First-principles data

| Compound | Space group | System | Functional | Remark | Surface energy [J/m²] |
|---|---|---|---|---|---|
| tetragonal BaPdP | I41md, no. 109 | (100) face, 10.9 Å film | r²SCAN+SOC | - | 0.88 |
| IrB | P4/nmm | (100) surface, 17.1 Å film | hybrid DFT (HSE06) | doubtful: it includes the strain energy of another functional's geometry | 2.53 |
| rhombohedral Ti2TaNbC3 | R3m, no. 160 | (11-20) face, 6.2 Å film | hybrid DFT (HSE06) | doubtful: it includes the strain energy of another functional's geometry | 3.40 |
| orthorhombic Cu2ZnO3 | Pmmn, no. 59 | (100) face, 7.8 Å film | vdW-DF3-opt2 | doubtful: it includes the strain energy of another functional's geometry | 0.90 |
| LiAuS2 | C2/m | (100) surface, 13.4 Å film | DFT (r2SCAN) | - | 0.23 |
| NbGa | I41/amd | (001) surface, 9.8 Å film | DFT (LDA) | doubtful: it includes the strain energy of another functional's geometry | 2.23 |
| hexagonal Zr6PdTe2 | P-62m, no. 189 | (10-10) face, 20.0 Å film | PET-MAD-S 1.6 (machine-learned potential) | - | 1.34 |
| rhombohedral FrRuF6 | R-3m, no. 166 | (11-20) face, 8.1 Å film | HISS | doubtful: it includes the strain energy of another functional's geometry | 0.07 |
| tetragonal LaAgF4 | P4/mmm, no. 123 | (101) face, 6.6 Å film | hybrid DFT (HSE06) | - | 0.32 |
| monoclinic K2Li3Br5 | C2/m, no. 12 | (010) face, 8.4 Å film | hybrid DFT (HSE06) | - | 0.18 |
| MnPd4 | I4/m | (110) surface, 12.9 Å film | PET-OMat-S (machine-learned potential) | not the ground state | 1.81 |
| Ti3Pd4 | I4/mmm | (101) surface, 9.6 Å film | MS-PBEl | doubtful: it includes the strain energy of another functional's geometry | 1.97 |
| Cu2ZnGeS2Se2 | Pmn21 | (110) surface, 10.0 Å film | SevenNet-l3i5 (machine-learned potential) | - | 0.20 |
| tetragonal AgSnBi | I4mm, no. 107 | (100) face, 8.4 Å film | HISS | doubtful: it includes the strain energy of another functional's geometry | 0.48 |
| orthorhombic ScPtAl | Pnma, no. 62 | (001) face, 15.0 Å film | DFT (r2SCAN) | - | 1.72 |
| Zr2Ti2C3 | C2/m | (010) surface, 4.8 Å film | SevenNet-l3i5 (machine-learned potential) | - | 2.58 |